## BaPd2Ge (space group P63/mmc), (11-20) surface plane, 10.9 Å slab
r2SCAN results
surface energy σ: 0.87 J/m^2

## SrZn2P2 (space group P-3m1), (11-20) surface, 8.1 Å film
PBEsol results
surface energy σ: 0.76 J/m^2

## In2Al3PAs4 (space group Cm), (010) surface plane, 8.2 Å slab
TM results
remark: doubtful: it includes the strain energy of another functional's geometry
surface energy σ: 0.73 J/m^2

## MoFeRhNi (space group I-4m2), (100) surface, 5.5 Å film
r2SCAN results
remark: doubtful: it includes the strain energy of another functional's geometry
surface energy σ: 2.74 J/m^2

## Sc2Ti2Sn2O (space group I4/mmm), (100) surface plane, 10.3 Å slab
HSE06 results
remark: doubtful: it includes the strain energy of another functional's geometry
surface energy σ: 1.40 J/m^2

## BaPdSiGe2 (space group I4mm), (100) surface plane, 9.0 Å slab
LDA results
remark: doubtful: it includes the strain energy of another functional's geometry
surface energy σ: 0.96 J/m^2

## BaReF6 (space group R-3m), (11-20) surface plane, 3.7 Å slab
PBEsol+SOC results
remark: doubtful: it includes the strain energy of another functional's geometry
surface energy σ: 0.21 J/m^2

## SrIrBN (space group P4/nmm), (100) surface plane, 13.1 Å slab
rMS-RPBEl results
remark: doubtful: it includes the strain energy of another functional's geometry
surface energy σ: 1.49 J/m^2

## TiWNi2Si2 (space group P21/m), (010) surface plane, 3.6 Å slab
HSE06 results
remark: doubtful: it includes the strain energy of another functional's geometry
surface energy σ: 2.48 J/m^2

## RhPdZnGa (space group P4mm), (110) surface plane, 12.9 Å slab
HSE12 results
remark: doubtful: it includes the strain energy of another functional's geometry
surface energy σ: 1.42 J/m^2

## ordered HfAs0.5P0.5 (space group R-3m), (10-10) surface plane, 6.4 Å slab
HSE06 results
remark: doubtful: it includes the strain energy of another functional's geometry
surface energy σ: 1.52 J/m^2

## Cu2InAlSe4 (space group I-42m), (100) surface, 8.5 Å film
r2SCAN results
remark: doubtful: it includes the strain energy of another functional's geometry
surface energy σ: 0.76 J/m^2

## KCl2 (space group C2/m), (010) surface plane, 8.7 Å slab
r2SCAN results
surface energy σ: 0.31 J/m^2

## orthorhombic ruthenium diboride, (110) surface plane, 7.3 Å slab
PBEsol results
surface energy σ: 2.41 J/m^2

## AuAg4 (space group I4/mmm), (110) surface plane, 8.1 Å slab
HSE06 results
remark: doubtful: it includes the strain energy of another functional's geometry
surface energy σ: 0.86 J/m^2

## MgSc5Ir4 (space group P4/mmm), (110) surface plane, 8.9 Å slab
PBEsol results
surface energy σ: 1.71 J/m^2

## Au8Sn (space group I4/mmm), (001) surface plane, 8.2 Å slab
r2SCAN+SOC results
remark: doubtful: it includes the strain energy of another functional's geometry
surface energy σ: 0.95 J/m^2

## Sc3Zr (space group P63/mmc), (0001) surface, 10.1 Å film
r2SCAN+D3(BJ)-ATM results
surface energy σ: 1.60 J/m^2

## Pd7Cu4Ga (space group P-3m1), (10-10) surface, 3.7 Å film
r2SCAN+rVV10 results
surface energy σ: 2.00 J/m^2

## MgTaIr2 (space group P4/mmm), (110) surface plane, 4.2 Å slab
PET-OMAD-S (machine-learned potential) results
surface energy σ: 2.18 J/m^2

## In2Te (space group Cmcm), (010) surface, 6.5 Å film
MS0 results
remark: doubtful: it includes the strain energy of another functional's geometry
surface energy σ: 0.28 J/m^2

## LaAu6 (space group C2/c), (010) surface, 7.8 Å film
r2SCAN+SOC results
remark: doubtful: it includes the strain energy of another functional's geometry
surface energy σ: 0.99 J/m^2

## Mo2Ru3Ni (space group P3m1), (11-20) surface plane, 6.8 Å slab
HSE06 results
remark: doubtful: it includes the strain energy of another functional's geometry
surface energy σ: 2.88 J/m^2

## Ni2AuIn2 (space group P4/mbm), (100) surface plane, 3.4 Å slab
PBEsol results
surface energy σ: 1.45 J/m^2

## AlB2-type TaB2 (space group P6/mmm), (10-11) surface, 16.6 Å film
PET-OMat-S (machine-learned potential) results
surface energy σ: 1.64 J/m^2

## ZrCd3 (space group Pm-3m), (111) surface, 10.0 Å film
HSE03 results
remark: doubtful: it includes the strain energy of another functional's geometry
surface energy σ: 1.04 J/m^2

## PdNi2Au3Sn6 (space group P-3m1), (10-10) surface, 10.7 Å film
HSE06 results
remark: doubtful: it includes the strain energy of another functional's geometry
surface energy σ: 0.90 J/m^2

## Fe4CoAl2 (space group R-3m), (0001) surface plane, 11.5 Å slab
PBEsol results
surface energy σ: 3.18 J/m^2

## Zr8N3O2 (space group C2/m), (110) surface plane, 16.5 Å slab
r2SCAN results
surface energy σ: 1.90 J/m^2

## Sc4Ir3Ag (space group R-3m), (11-20) surface plane, 11.4 Å slab
HSE06 results
remark: doubtful: it includes the strain energy of another functional's geometry
surface energy σ: 1.62 J/m^2

## NpAsTe (space group P4/nmm), (100) surface plane, 10.1 Å slab
LDA results
remark: doubtful: it includes the strain energy of another functional's geometry
surface energy σ: 1.20 J/m^2

## BeCd2O3 (space group Cmc21), (110) surface plane, 5.0 Å slab
SevenNet-l3i5 (machine-learned potential) results
surface energy σ: 1.07 J/m^2